Computed values

clean (-111)-oriented monoclinic ZrO<sub>2</sub> surface, surface Zr atom (bonded to 6 O, and to O of the adsorbate; 1.1 Å below the adsorbate-free surface's top heavy atom) beside intact adsorbed SiMe3(OMe), coverage 0.75 per nm²
functional: r²SCAN ΔSCF on r²SCAN+rVV10 geometries
remark: its lab check passed, but had no case like this; its calibration, in a metal, may not carry over; at best metastable, as a reacted form is lower; less sure for a transition metal in a compound
Zr 3d5/2 binding energy (referenced to the vacuum level of the adsorbate-free surface, calibrated to one measured line): 187.01 eV

gaseous Mo(NtBu)(OH)2, name: (tert-butylimido)dihydroxomolybdenum
functional: G0W0@ωB97X-D3(BJ)//ωB97X-D3(BJ)
remark: not checked against measurements; a ground state's spin is unsure
electron binding energy of occupied level 19, numbered downward from the highest with degenerate levels taken together: 30.2 eV

SiCl<sub>4</sub>(ads) on Rh(100)
functional: rev-vdW-DF2
remark: this method missed its lab check on binding energies
Gibbs adsorption energy within the harmonic approximation at 200 °C and 10 Pa: 0.55 eV
Gibbs adsorption energy within the harmonic approximation at 300 °C and 10 Pa: 0.78 eV
Gibbs adsorption energy within the harmonic approximation at 400 °C and 10 Pa: 1.01 eV

solute Zn at the Σ9 (111)/(-1-15) asymmetric grain boundary ([1-10] tilt axis) in fcc copper, substituting for Cu 1.4 Å from the boundary plane, one solute atom per 1.00 nm²
functional: DFT-r2SCAN
remark: this method missed its lab check
segregation energy from substitutional solution in bulk copper (negative when the solute is bound): -0.06 eV

w-aluminum nitride, defect pair of aluminum-site titanium and aluminum-site germanium, charge -2, atom: N with 3 Al at 1.79 to 1.98 Å and 1 Ti at 1.89 Å, 1.9 Å from the defect
functional: r²SCAN ΔSCF
remark: such values missed their lab check
N 1s core-level shift relative to the perfect crystal: -2.47 eV
initial-state component of the nitrogen 1s XPS chemical shift, referenced to the defect-free host: -2.13 eV
ΔE<sub>B</sub>(N 1s) due to final-state effects (vs. the pristine host): -0.34 eV

N3≡Ga• dangling bond near the SiO<sub>2</sub>/GaN polar-face interfaces, 0.7 Å into the GaN from interface 1, the Ga face, (0001), of GaN against SiO2, total charge 0, reaction: among the atoms of Ga-H + H′2, a step that breaks Ga-O, Ga-H and H-H and forms Ga-H and H-H
functional: HISS
remark: one path at one site in one model; not checked against measurements
E<sub>rel</sub> of the initial state (ref. charge-neutral passivated site alone and free H<sub>2</sub>): 0.02 eV

N adatom on Ir(111) at an initial EtCp coverage of 1.9 nm⁻², 1.61 nm² cell
functional: RPBE//rev-vdW-DF2
remark: the same calculation in rev-vdW-DF2 missed its lab check on clean surfaces
E<sub>form</sub> using NH<sub>3</sub> gas and H<sub>2</sub> gas as references: 1.14 eV

zircon-type hafnium silicate, defect pair of silicon-site phosphorus and oxygen-site nitrogen, charge -1, spin 1/2, about C1 symmetry, nucleus: O with 1 Si at 1.61 Å and 2 Hf at 2.18 to 2.19 Å, 2.19 Å from the atom with the most spin, the higher in isotropic coupling's size of 2 such
functional: PBEsol on HSE06 geometries
remark: this charge is never the stable one; not a gapped ground state in this method; the sign means little, as η is near 1
eQV_zz/h at the ¹⁷O nucleus: -2.47 MHz